PET-MAD-S 1.6 (machine-learned potential) predicts that Y2Pb [P4/nmm] has a C44 of 29.78 GPa, a Poisson's ratio (Voigt–Reuss–Hill average) of 0.258, a polycrystalline longitudinal elastic wave velocity vl of 3.798 km s⁻¹, a transverse elastic wave velocity in the polycrystal of 2.168 km s⁻¹ and a Debye temperature ΘD from the average sound velocity of 231.5 K.
mBJ gives triclinic C18H10Cl2O2S2 [P-1] (at 4 GPa) (remark: doubtful) a directional harmonic mean hole mass ⟨1/mh*⟩⁻¹ of 3.923 mₑ.